First-principles data

crystal  space group  system  functional  atomic volume [A^3/atom]
Ti₆AlInC₂  Pmma, No. 51  (100)-plane biaxial strain: +1.5%  PET-OMat-S (machine-learned potential)  15.2